1. amorphous GaF₃, vacancy left by removing a top Ga atom (originally bonded to 5 F) and 3 F, 1.39 nm² cell: r2SCAN+rVV10 (remark: not checked against measurements; one site of one small amorphous model) change in energy once the other metal atoms can change sites -0.14 eV
2. CuCl(110), vacancy left by removing a top Cu atom (originally bonded to 3 Cl) and 1 Cl, 1.60 nm² cell: HSE06-D3(BJ)//r2SCAN+rVV10 (remark: not checked against measurements; the whole slab distorted, so it may not be the real surface) change in energy once the other metal atoms can change sites -0.20 eV